{"compound": "β-ZrF4(100) with one added ZrF4 unit", "system": "reaction ZrCl3* + F* + HCl(g) → ZrCl4* + HF(g) at the added Zr atom (originally bonded to 6 F), 1.54 nm² cell", "method": "HSE06-D3(BJ)//r2SCAN+rVV10", "remark": "not checked against measurements; a state may be metastable", "reaction energy ΔE for taking up the ligand [eV]": 0.25}
{"compound": "GaN(0001), with three F for every four top Ga atoms", "system": "reaction Ga(CH3)2* + F* + CH4(g) → Ga(CH3)3* + HF(g) at a top Ga atom (originally bonded to 3 N and 3 F), 1.40 nm² cell", "method": "ωB97M-V//r2SCAN+rVV10", "remark": "not checked against measurements; a state may be metastable; the polar slab has an unscreened field", "reaction energy ΔE for taking up the ligand [eV]": 1.74}
{"compound": "α-AlF₃ (011̄2) surface with one additional AlF₃ unit on it", "system": "reaction Al(py)* + pyridine(g) → Al(py)2* (py = pyridine) at the added Al atom (originally bonded to 5 F), A = 1.92 nm² per surface cell", "method": "rev-vdW-DF2//r2SCAN+rVV10", "remark": "not checked against measurements; a state may be metastable; crowded by its periodic images", "reaction energy ΔE for taking up the ligand [eV]": -1.75}
{"compound": "fluorinated β-Ga₂O₃(010) with 11.6 F/nm²", "system": "reaction GaBr* + F* + HBr(g) → GaBr2* + HF(g) at a top Ga atom (originally bonded to 3 F and 2 O), A = 1.37 nm² per surface cell", "method": "HSE06-D3(BJ)//r2SCAN+rVV10", "remark": "not checked against measurements; a state may be metastable; the surface is metastable, as it has a lower form", "reaction energy ΔE for taking up the ligand [eV]": -0.22}
{"compound": "chlorinated (1̄11) facet of m-HfO₂ carrying 9.2 Cl per square nanometre", "system": "reaction Hf* + Cl* + HI(g) → HfI* + HCl(g) at a top Hf atom (originally bonded to 4 O and 3 Cl), A = 1.31 nm² per surface cell", "method": "r2SCAN+rVV10", "remark": "not checked against measurements; includes the strain of a crowded layer; may include a rearrangement of the surface", "reaction energy ΔE for taking up the ligand [eV]": 0.12}
{"compound": "fluorinated (1̄11)-oriented slab of monoclinic ZrO₂ with 18.0 × 10¹⁴ fluorine atoms per cm²", "system": "reaction Zr(acac)2* + F* + Sn(acac)2(g) → Zr(acac)3* + SnF(acac)(g) at a top Zr atom (originally bonded to already come out onto the surface, 6.4 Å from its site, and has 6 F), 1.33 nm² supercell with the surface rebuilt", "method": "RPBE//r2SCAN+rVV10", "remark": "not checked against measurements; crowded by its periodic images; includes a rearrangement of the surface; the surface has many rebuilt forms, and lower ones may exist; the surface is metastable, as it has a lower form", "reaction energy ΔE for taking up the ligand [eV]": 1.26}
{"compound": "HfF₄ (100)", "system": "reaction Hf* + F* + Sn(acac)2(g) → Hf(acac)* + SnF(acac)(g) at a top Hf atom (originally bonded to 6 F), A = 1.52 nm² per surface cell", "method": "HSE06-D3(BJ)//r2SCAN+rVV10", "remark": "not checked against measurements", "reaction energy ΔE for taking up the ligand [eV]": -1.46}
{"compound": "β-ZrF₄ (1̄11) surface", "system": "reaction Zr(C2H5)* + F* + C2H6(g) → Zr(C2H5)2* + HF(g) at a top Zr atom (originally bonded to 6 F), A = 1.80 nm² per surface cell", "method": "rev-vdW-DF2//r2SCAN+rVV10", "remark": "not checked against measurements", "reaction energy ΔE for taking up the ligand [eV]": 2.87}
{"compound": "NiCl₂ (101̄4)", "system": "reaction Ni* + Cl* + CH3COOH(g) → Ni(CH3COO)* + HCl(g) at a top Ni atom (originally bonded to 5 Cl), A = 1.44 nm² per surface cell", "method": "rev-vdW-DF2//r2SCAN+rVV10", "remark": "not checked against measurements", "reaction energy ΔE for taking up the ligand [eV]": 0.36}
{"compound": "LaF₃ (0001)", "system": "reaction La(hfac)* + F* + Hhfac(g) → La(hfac)2* + HF(g) at a top La atom (originally bonded to 9 F), A = 1.33 nm² per surface cell", "method": "HSE06-D3(BJ)//r2SCAN+rVV10", "remark": "not checked against measurements; a state may be metastable", "reaction energy ΔE for taking up the ligand [eV]": -0.01}
{"compound": "amorphous-phase Al₂O₃, θ(F) = 7.2 nm⁻²", "system": "reaction Al(NMe2)* + F* + HNMe2(g) → Al(NMe2)2* + HF(g) at a top Al atom (originally bonded to 2 O and 2 F), A = 1.11 nm² per surface cell", "method": "rev-vdW-DF2//r2SCAN+rVV10", "remark": "not checked against measurements; a state may be metastable; one patch of a glass that a learned potential made; the surface is metastable, as it has a lower form", "reaction energy ΔE for taking up the ligand [eV]": 1.06}
{"compound": "bare rutile-phase TiO₂(110) slab", "system": "reaction Ti(tfac)* + Htfac(g) → Ti(tfac)2* + H* (on O) (tfac = trifluoroacetylacetonate) at a top Ti atom (originally bonded to 5 O), A = 1.15 nm² per surface cell", "method": "HSE06-D3(BJ)//r2SCAN+rVV10", "remark": "not checked against measurements; a state may be metastable; sensitive to the slab's thickness", "reaction energy ΔE for taking up the ligand [eV]": -0.38}